r2SCAN on r2SCAN+rVV10 geometries predicts that a surface Ru atom (bonded to H and 9 Ru, and to C of the adsorbate; level with the adsorbate-free surface's top heavy atom) beside reacted EtI (split into C2H5 (on Ru) and I (on Ru)) on bare Ru(0001) (coverage 0.99 per nm²) (remark: other products may be lower) has a Bader charge of Ru (ground state) of 0.05 e and a Bader charge of Ru (with the core hole, counting its charge) of -0.23 e.

r2SCAN+rVV10 predicts that wurtzite-structure GaN (film orientation (0001), biaxial strain ε = -1%) (remark: not checked against measurements) has a static permittivity perpendicular to c (at fixed strain) of 9.27 and a static permittivity along c (at fixed strain) of 10.42.

HSE06-D3(BJ)//r2SCAN+rVV10 gives the etch step (*O)SiF3 + H2(g) → *OH + SiHF3(g) (H2 breaking the last Si-O back bond; once the site has reacted with 2 HF) on a-SiO<sub>2</sub> with 4.1 surface OH sites per nm² (reaction site: Si, initial bonds to F: 1.56, 1.57 and 1.57 Å, to O: 1.60 Å, bond broken: 1.60 Å, cell area: 1.45 nm²) (remark: not checked against measurements; a better way to the gas may need less; one patch of a glass that a learned potential made; one site of one small amorphous model; the surface is metastable, as it has a lower form) a desorption energy of the gaseous product of 0.43 eV.

r2SCAN on HSE06 geometries gives Cu on C's site in C (Fd-3m) (charge -1, spin 1, about C2v symmetry, nucleus: C with 3 C at 1.50 Å and 1 Cu at 1.81 Å, 1.81 Å from the atom with the most spin, mean of 2 alike) a net spin on the atom (in its Voronoi cell) of 0.334 electrons.